Crystal & Space group & Case & Functional & d(C–Ti) at the defect [Å] \\
\hline
ordered Hf0.5Zr0.5O2 & Pc, No. 7 & pair made of a titanium substitutional on hafnium and a carbon substitutional on oxygen (TiHf–CO), polar ortho. phase, Hf and Zr (001) planes stacked alternately, O site of coordination number 4, net charge -2, C1 defect symmetry & PBEsol at r²SCAN's lattice & 1.886 \\